Computed values

With r2SCAN+rVV10 on rescaled rev-vdW-DF2 geometries, we obtain for inward F diffusion at the tetragonal MoSi2(110) surface with Mo/Si termination (the most weakly bound atom of an adsorbed layer of 9.3 F atoms/nm² (5 per cell), with the others left on the surface, from its most stable site on the surface to that 2.15 to 4.3 Å deep) (remark: not checked against measurements; metastable, as a structure with a displaced host atom lies lower; a lower route may have been missed; the saddle leads to a state with another adatom moved; not the effective barrier, as the route passes a lower minimum that would trap the atom) an energy of the saddle point relative to the starting site, without zero-point energy of 4.90 eV.
Calculations on Al on the Si site paired with a N-site vacancy (Al_Si–V_N) in beta-Si3N4 (N site surrounded by 3 Si atoms averaging 1.73 Å away, m_tot(q = 0) = 0 μB, m_tot(q = -1) = 1 μB) with HSE06 + one-dimensional multiphonon theory (remark: other routes probably dominate; such values missed their lab check badly, and real capture can be far faster) yield a hole capture cross section by direct multiphonon emission at 300 K for the defect in charge state -1 of 1.2e-24 cm², a hole capture cross section by direct multiphonon emission at 450 K for the defect in charge state -1 of 7.6e-24 cm² and a hole trapping coefficient at 300 K via direct multiphonon emission, trap charge state -1 prior to capture of 1.4e-17 cm³/s.
Calculations on a regular Si-Si bond with added O near the interface of SiO2 on Si(001) (0.2 Å into the amorphous SiO2 from interface 2) with DFT-HSE06 (remark: one site in one model; one charge is only metastable; this method missed its lab check) yield an energy of the 0/-2 charge transition level above the valence-band maximum of silicon of 2.72 eV.
Calculations on one N atom captured by the Si monovacancy in TaSi2 (P6222) (N coordinated by 1 Si and 2 Ta, vacancy formation energy included, N from NH3 releasing H2, removed Si referenced to elemental Si) with DFT-r2SCAN (remark: not checked against measurements) yield an energy of solution ΔE_sol (ZPE not included) of 3.53 eV and a solution energy E_sol including zero-point energy of 3.10 eV.
With rev-vdW-DF2//r2SCAN+rVV10, we obtain for the reaction O-Pd(acac)* + HCOOH → O-Pd(O2CH)* + Hacac (co-reactant's ligand exchange; following O-H* + Pd(acac)2 → O-Pd(acac)* + Hacac; the grafted Pd is bonded to one O and one OH of the surface) on α-cristobalite SiO2(101) slab with 4.9 single Si–OH groups per square nanometer of surface (1.63 nm² supercell) (remark: r2SCAN+rVV10 missed its lab check on barriers) a forward barrier from the adsorbed state of 1.27 eV, a barrier height measured from the separated reactants of 0.45 eV and a reverse activation energy relative to the adsorbed products of 0.00 eV.
With binary-encounter-Bethe (BEB) theory on Hartree-Fock orbitals with an ωB97M-V threshold, we obtain for gaseous GaMe2I (name: iododimethylgallium) (remark: this method missed its lab check) a maximum total EI cross section of 14.1 Å².
With B3LYP-D4/C-PCM, we obtain for the etch reaction in which HCl in water breaks the Zn-O bond of Zn(OH)(H2O)2-OZn(OH)(H2O)2 (a cluster mimicking IGZO, ITO or another oxide of In, Ga, Zn or Sn) (extra explicit H2O: 3, etchant: 1 mol/L, preassociated, pathway: metal binds incoming ligand first) (remark: this method missed its lab check; the metal has fewer neighbors than in many solids, so may react far more easily than its film; the metal may hold too few waters; ωB97M-V's barriers on metals are below measured ones; forms with a further bridge, which can be much lower, were left out) a Gibbs free energy increase at 25 °C between the two points that define the ωB97M-V barrier of 42.5 kJ/mol.
Calculations on a Ge vacancy with added 4 H near the interface of pseudomorphic Si0.5Ge0.5 on Si(001) (at a depth of 3.5 Å in the Si0.5Ge0.5 from interface 1) with HISS (remark: one site in one model; not checked against measurements) yield an E_bind (positive = bound) referenced to 4 H atoms in vacuum, EF = (E_VBM + E_CBM)/2 of Si0.5Ge0.5 of 11.72 eV and a dissociation energy into 4 free H atoms, Fermi level at the CBM of Si0.5Ge0.5 of 10.92 eV.
Calculations on lone niobium atom on a free-standing one-layer h-BN membrane with a 21.8° pentagon/heptagon tilt grain boundary of the N-N bonded type with HSE06+rVV10 on r2SCAN+rVV10 geometries (remark: not checked against measurements; a trap on the path costs more to leave; from below, a trap on the path costs more to leave; the highest hop lies on one face, not in the crossing) yield a permeation barrier through the sheet from the upper side, relative to the adsorption site where the atom lands of 1.10 eV and an activation energy for passing through the sheet from below, starting from the landing site of 1.07 eV.
With r2SCAN on r2SCAN+rVV10 geometries, we obtain for the reaction Si-O + CH3OH → Si-OCH3 + H-O of one molecule with one Si-O bond in amorphous SiOCN (hydrogen content 11 at.%, cell composition Si40O40N18C10H14) (attack on Si bonded to 2 O and 2 C, cleaving one typical 1.64 Å bond to O that bridges 2 Si at 120°) (remark: the same calculation in r2SCAN+rVV10 missed its lab check on reaction energies; the glass is a bond-switching model; other bonds change too; the attacked bond doesn't fully break) an overall reaction energy from the free gas molecule and guest-free glass to the product (negative if downhill) of 1.89 eV.
With harmonic transition-state theory on rev-vdW-DF2, we obtain for the surface reaction NHN_ads → N2_ads + H_ads on single-crystal Rh(100) (remark: this method missed its lab check on barriers) a 200 °C forward rate constant, log10(k/s⁻¹) of 6.1, a 300 °C forward rate constant, log10(k/s⁻¹) of 7.4, a 400 °C forward rate constant, log10(k/s⁻¹) of 8.4 and a log10(k_rev/s⁻¹) at 300 °C, per site at unit coverages of 2.9.
Calculations on thermal ALD of Ru on Ru(10-15) from Ru(PhEt)(chd), then O2, then H2 (doses: 10 Pa for 2 s then 100 Pa for 10 s then 100 Pa for 10 s, with 5 s purges, PhEt: ethylbenzene, chd: 1,3-cyclohexadiene) with a mean-field microkinetic model on RPBE//rev-vdW-DF2 (worse than guessing on published processes) (remark: this model missed its lab check; every site acts as a step edge in the model; the precursor already loosens a ligand as it lands; the model has no sink for the precursor's carbon, so any that stays limits growth; etching; that may be false, as this functional puts deposition too far uphill; etching may be this functional's error) yield a net Ru gain per ALD cycle at a substrate temperature of 300 °C of -160 atoms/nm².
Calculations on the reaction SiBr3N(CH3)2* → N(CH3)2* + SiBr3* on Si-terminated HfSi(210) (axes b < c < a) with optB88-vdW//rev-vdW-DF2 (remark: not checked against measurements) yield a surface reaction energy ΔE, each adsorbate in its own cell of -1.46 eV.
Calculations on adsorbed Sn cluster of size n = 4 on an isolated MoS2 monolayer with a 1/16 fraction of S vacancies in its top S plane (most stable three-dimensional or standing geometry) with r2SCAN+rVV10 (remark: the program warned about an electronic state) yield a r_min(Sn-Sn) within the cluster of 2.77 angstrom, a distance to the nearest surface S atom of 2.63 angstrom, a total Bader charge of the cluster of 0.93 e, a ms of the cluster (Hirshfeld, net) of 1.4 μB and a binding energy of the cluster to the surface, relative to the free cluster in the same frozen geometry (positive if bound) of 3.97 eV.
With HSE06 on r2SCAN geometries, we obtain for an O atom (bonded to 4 Zn at 1.92 to 2.03 Å) in amorphous Ga-Zn oxide (Ga:Zn = 1:5) (defect-free, quenched sample 7) (remark: such values missed their lab check; a learned potential made the glass) an oxygen-17 quadrupolar coupling C_Q of -2.26 MHz.
With RPBE//r2SCAN+rVV10, we obtain for the reaction Br(g) → Br(surface) on reconstructed clean C54-TiSi2(001) after adsorption of 3.8 Br per nm² (1.57 nm² surface cell) (remark: not checked against measurements; a rebuilt layer, which a real surface needn't reach) a mean differential reaction energy over the range from zero to this coverage of -3.03 eV.
With DFT-PBEsol, we obtain for a random distribution of Al on the Co sublattice of CoAl (Pm-3m) (defect concentration 12% on the Co sublattice, 6.1 per 100 sites overall, FM starting configuration) a mean absolute local magnetic moment of 0.05 μB and a max. abs. site magnetic moment of 0.36 μB.
With r2SCAN+rVV10, we obtain for rutile-structured TiO2 with 1 indium substituted for titanium and 1 interstitially incorporated hydrogen per 16 formula units (lowest-energy config. found, stress = 0, SG P1, ideal rutile axes, a ≤ b) (remark: not checked against measurements; the rutile cell can't hold a distortion that may lower it; the cell is polar, so this may be a frozen ferroelectric's response; undoped rutile TiO2 comes out much too soft; includes local shifts around the defects) an ionic polarisation using formal charges of 5.7 μC/cm2.
Calculations on the formation of [TiO(C3H4O3)(OH)2]²⁻ and 2 H2O from [TiO(OH)4]²⁻ and C3H6O3 in aqueous solution (ligand, in any protonation state: L-lactate) with PBE0-D3(BJ)/SMD//B3LYP-D4 with 12 explicit outer waters (remark: not checked against measurements, and ωB97M-V/SMD's mean absolute error on binding constants is 2.5 log units) yield a log_10 K (25 °C) of 12.0.
Calculations on Zr on the Y site paired with an O self-interstitial (Zr_Y–O_i) in cubic Y2O3 (ground-state configuration in each charge state) with DD-r2SCAN (remark: not checked against measurements) yield a transition level (+/-) above Ev of 2.45 eV, a shift per unit pressure of the (+1/-1) defect level measured from the valence band edge, ET − EV of 1 meV/GPa and a pressure coefficient of EC − ε(+1/-1) of 28 meV/GPa.
With r2SCAN ΔSCF, we obtain for Ca on the Hf site paired with S on the O site (Ca_Hf–S_O) in monoclinic HfO2 (charge +2, on the O site with 3 Hf at 2.04 to 2.14 Å, atom: O with 1 S at 1.65 Å, 2 Hf at 2.09 to 2.48 Å and 1 Ca at 2.32 Å, 1.6 Å from the defect) (remark: such values missed their lab check) an O 1s XPS chemical shift vs. the equivalent site in the defect-free crystal of 2.47 eV, an O 1s XPS chemical shift vs. the mean of all oxygen sites in the defect-free crystal of 2.23 eV, an initial-state term of ΔEB(O 1s) (defective minus perfect crystal, same site) of 2.51 eV and a final-state term of the O 1s CLS (referenced to the equivalent site in the defect-free bulk) of -0.04 eV.
With B3LYP-D4/C-PCM, we obtain for the first transition state for Ga–O bond cleavage in GaCl2(H2O)-OGa(OH)2(H2O) (Ga2O3 cluster model) by HCl in water (3 further explicit waters, etchant at 1 mol/L, its parts already together, a path on which the metal first binds the new group; at this point: Ga-Cl forms) a distance between the central Ga and the leaving O of 1.928 angstrom, an unsigned wavenumber of the imaginary mode of 72 cm^-1, an internuclear distance of the nascent Ga–Cl bond of 2.798 angstrom and an angle of the bond being formed to the leaving-group bond of 74 deg.
With ωB97X-D3(BJ), we obtain for the gas-phase reaction Hf(CH3)2Cp2 + Si(OH)(OSiH3)3 → Hf(CH3)2Cp(OH) + Si(OSiH3)3(cyclo[CHCHCHCHCH]) (second reactant: a molecular model of a lone silanol; surface modeled: silica) a r(Hf–C) of the reacting bond in the first reactant of 2.50 angstrom, a MBO of the reacting Hf–C bond in reactant 1 of 1.67, a Hf partial charge in the first reactant (Hirshfeld scheme) of 0.53 e, a Si–O interatomic distance for the bond undergoing reaction in the second reactant of 1.63 angstrom, a Mayer bond order of the reacting Si-O bond in the second reactant of 1.34 and a q(Si) (Hirshfeld, reacting atom of reactant 2) of 0.61 e.
With PBEsol on rescaled r2SCAN geometries, we obtain for a free-standing 1.14 nm thick (110) film of Cu (Fm-3m) (9 atomic layers, with 5.5 F atoms/nm² adsorbed in an ordered layer on the top face, 300 K, current along [1-10]) (remark: not checked against measurements) a conductance per unit width in the ballistic limit (Fermi energy shifted by -0.2 eV) of 11.8 G₀/nm, a conductance per unit width in the ballistic limit (Fermi energy shifted by -0.1 eV) of 12.8 G₀/nm, a conductance per unit width in the ballistic limit (Fermi energy shifted by +0.1 eV) of 12.5 G₀/nm and a conductance per unit width in the ballistic limit (Fermi energy shifted by +0.2 eV) of 11.4 G₀/nm.
With ωB97M-V//ωB97X-D3(BJ), we obtain for the gas-phase dissociation MnCp(CO)(OH2)⁻ (in loosely held pieces) → MnCp(CO)⁻ + H2O (remark: not checked against measurements; spin-contaminated) a D(0 K) of 0.48 eV.
With DFT-r2SCAN, we obtain for an oxygen divacancy (V_O–V_O) in HfSiO4 (I41/amd) (charge +2, atom: Hf with 6 O at 2.09 to 2.15 Å, 2.4 Å from the defect) (remark: the vacancy's electrons may be shared out unevenly) a net Bader charge on Hf in the ground state of 2.66 e and a shift in the QTAIM atomic charge of Hf from its value in the defect-free crystal of -0.08 e.
Calculations on CHCHCCHCHC(ads) → CHCCHCHC(ads) + CH(ads) on Pt(111) with harmonic transition-state theory on RPBE//rev-vdW-DF2 yield a 200 °C forward rate constant, log10(k/s⁻¹) of 1.5, a 300 °C forward rate constant, log10(k/s⁻¹) of 3.5, a 400 °C forward rate constant, log10(k/s⁻¹) of 4.9 and a log10(k_rev/s⁻¹) at 300 °C, per site at unit coverages of 1.8.
Calculations on Ni_i diffusion in zinc-blende GaP (path: the lowest for long-range travel, charge 0) with DD-r2SCAN (remark: not checked against measurements) yield a migration barrier of 0.68 eV, a ΔVm (> 0 if the migration barrier rises under compression) of -1.2 Å3, a minimum ∂Em/∂ε_biax over orientations, (001) plane, tensile strain positive of 3 meV/%, a strain derivative of the migration barrier for biaxial strain in the (001) plane (tensile positive), maximum over orientations of 16 meV/%, a min. dE_m/dε over orientations (uniaxial stress ∥ [110], tensile ε > 0) of -10 meV/% and a largest (most positive) strain coefficient of the migration energy among orientations, under uniaxial tension along [110] of 26 meV/%.
Calculations on diffusion of the N vacancy along the Σ11 (113)[1-10] symmetric tilt grain boundary in rock-salt TiN with DFT-r2SCAN (remark: not checked against measurements) yield a ΔEm ([1-10]) of 0.96 eV, a ΔEm ([33-2]) of 2.46 eV, a lowest-direction migration energy relative to bulk of -2.82 eV and a migration barrier in the easiest direction minus the bulk's, plus the segregation energy of -2.72 eV.
With DFT-PBEsol, we obtain for polar orthorhombic (Pca21) ZrO2 with Y on 3.12% of the cation sites, Gd on 3.12% of the cation sites and compensating vacancies on 1.56% of the O sites (stress-free, one quasi-random Zr30YGdO63 cell, single domain, axis 1 the long one and 3 along the polarization as counted from fluorite) (remark: not checked against measurements) a stiffness coefficient C11 of 346 GPa, a stiffness coefficient C22 of 360 GPa, a stiffness coefficient C33 of 354 GPa, a stiffness coefficient C23 of 122 GPa, a stiffness coefficient C13 of 112 GPa and a stiffness coefficient C12 of 142 GPa.
Calculations on the band of the bend of BH bonded to B and Si (mixed with the torsion of BH2 bonded to B; wag of BH2 bonded to B; the lower in wavenumber of 2 such; one mode per cell) at the reacting site after the step Si-H* + B2H6 → Si-B2H5* + H2 on H/Si(100)-(2×1) at 1 ML coverage (one H on each dimerized Si) (cell area 1.2 nm²) with r2SCAN+rVV10 (remark: the product may have lower forms) yield a contrib. of named motion to band of 44 %.
Calculations on a C atom (bonded to 2 H, C and Ga, and to Ta of the surface) of intact adsorbed GaEt3 on bare, distorted (100) surface of cubic TaN (adsorbate coverage of 0.65 per nm²) with r2SCAN on r2SCAN+rVV10 geometries (remark: the thin slab distorts; the surface is metastable, as it has a lower form) yield a C Bader charge (ground state) of -0.44 e, a QTAIM charge of C in the presence of the core hole, including the hole's charge of -1.18 e and a gain in QTAIM electron population of the adsorbate due to the core hole (exaggerates the charge transfer) of 0.38.